Calculated properties

- substitutional Mn on Al sites at the Σ5 (310)[001] STGB in L1₂ Al3Sc, 0.95 solute atoms per nm²: RPBE (remark: not checked against measurements) segregation energy from the same sort of site in bulk Al3Sc (negative if bound) (most stable site) -1.10 eV